formula  symmetry  case  method  remark  result
Pd2Si  P-62m  Y migration by the vacancy mechanism, on Pd's site, paired with a vacancy of Pd  DFT-r2SCAN  not checked against measurements; activation energies built on it missed their lab check  migration barrier within the (001) plane 1.02 eV; upper bound on the barrier to 3D long-range migration, E_m 2.22 eV; maximum saddle-point energy of the dopant-moving jumps, with the lowest dopant–vacancy pair as zero 0.53 eV
diffusion of the pair of substitutional Ru and a vacancy on Al sites along the Σ5 (310)[001] symmetric tilt grain boundary in CsCl-type IrAl  -  -  RPBE  not checked against measurements; not relaxed in its magnetic state  migration energy along [001] 0.83 eV